* (111)-oriented copper with 1.5 × 10¹⁴ hydrogen atoms/cm² added to its bare surface, recoil ejection of H from the surface, kick along the outward normal to the H atom, which has 3 H-Cu bonds to the surface and is outermost, 0.66 nm² cell at 0 K, one trajectory after a recoil of 2.719 eV: r²SCAN molecular dynamics maximum force opposing ejection of the H atom 1.91 eV/Å, upward shift of the hydrogen atom where the force is largest 0.89 Å, polar emission angle as the H comes clear of the surface 2 deg, in-plane E$_k$ of the H recoil as it escapes the surface 0.00 eV, lattice kinetic energy as the departing H atom clears the slab 0.01 eV, displacement of the most displaced slab atom as the hydrogen atom clears the surface 0.01 Å
* HCl-modified Si(100) (3.4 HCl nm⁻² added to the bare p(2×2) buckled-dimer surface), recoil ejection of H from the surface, kick along the outward normal to the H atom, which has 1 H-Si bond to the surface and lies 0.52 Å below the highest atom, 1.18 nm² cell at 0 K, one trajectory after a recoil of 3.722 eV: r²SCAN molecular dynamics maximum force opposing ejection of the H atom 2.96 eV/Å, upward shift of the hydrogen atom where the force is largest 0.62 Å, polar emission angle as the H comes clear of the surface 28 deg, in-plane E$_k$ of the H recoil as it escapes the surface 0.05 eV, lattice kinetic energy as the departing H atom clears the slab 0.03 eV, displacement of the most displaced slab atom as the hydrogen atom clears the surface 0.07 Å